DFT results

| compound | space group | method | electron band mass [m₀] |
|---|---|---|---|
| Ag<sub>2</sub>SnS<sub>2</sub>Se | Cmc2<sub>1</sub>, #36 | DFT-r2SCAN | 0.09 |
| Al<sub>2</sub>B<sub>2</sub>P<sub>3</sub>Sb | R3m, #160 | DFT-r2SCAN | 0.36 |